Simulation summary

At the HSE level, BaCu2S2 (I4/mmm) shows a calculated least direct gap of 1.42 eV. In the lab, BaCu2S2 (α, Pnma) shows a band gap of 2.3 eV.
At the HSE level, LiMo3Se3 (Pcca) shows a calculated band gap of 0.53 eV.
At the r2SCAN+rVV10 level, V<sub>2</sub>CuAgSe<sub>4</sub> (I-4, #82) shows a lead of parallel spins with both orders on one structure of 37.3 meV per magnetic atom, a change of the lead of parallel spins for each 1% more volume of -0.63 meV per magnetic atom, an excess volume of parallel spins over the opposed order of -0.16 % and a size of the moments with parallel spins over that in the opposed order of 1.04.
According to r2SCAN+rVV10, PtThC<sub>6</sub> (P6/mmm, #191) has an energy of formation of -0.20 eV/atom.
According to GGA-PBE, Gd<sub>2</sub>LaO<sub>3</sub>Cl<sub>3</sub> (Pmmn, #59) has a net moment of 0.00 μB/atom.
At the r²SCAN level, Cu<sub>3</sub>P<sub>2</sub>O<sub>8</sub> (P-1, #2) shows a calculated band gap of 1.24 eV.
According to r²SCAN, SrCu2P4 (I4/mmm) has an energy of formation of -0.46 eV/atom.
According to r²SCAN, LuCd2 (P6/mmm) has a density of 9.60 g/cm³, an energy above competing phases of -16 meV/atom, a cohesive energy of 2.45 eV/atom and a states at Fermi level of 0.57 per eV per atom.